DFT results

r2SCAN+rVV10 run on NaAlTe2 (space group I4/mcm) finished: volume = 28.7 Å³/atom
r2SCAN+rVV10 run on TlLuMgS3 (space group P2_1/m) finished: shear modulus = 31 GPa, Young's modulus = 78 GPa
r2SCAN run on Sr2YCu3O7 (space group Pmmm) finished: energy of formation = -2.08 eV/atom
r2SCAN run on SrPt2Si2 (space group P4/nmm), non-spin-polarized finished: density = 9.68 g/cm³, cohesive energy = 5.47 eV/atom, states at Fermi level = 0.41 per eV per atom
TASK run on natisite-type lithium titanium silicate finished: calculated band gap = 4.38 eV
r2SCAN run on MgTiNi2Si2 (space group P2_1/m) finished: bulk modulus = 149 GPa
HSEsol run on Li2GaAlS4 (space group I-4) finished: energy of formation = -1.29 eV/atom
r2SCAN+U run on CrVBO7 (space group P1) finished: volume = 16.2 Å³/atom
HSE06 run on Hf2O3Cl2 (space group C2/m) finished: net moment = 0.00 μB/atom
r2SCAN run on Rb2MgVF6 (space group Pmma) finished: largest atomic moment = 2.14 μB, magnetisation = 0.00 T, lead of parallel spins over the best other order = -254 meV per magnetic atom
HSE06 run on BiTaO3Se (space group P2_1/m) finished: calculated least direct gap = 2.06 eV
r2SCAN run on Be2BPO6 (space group P2_1) finished: volume = 8.4 Å³/atom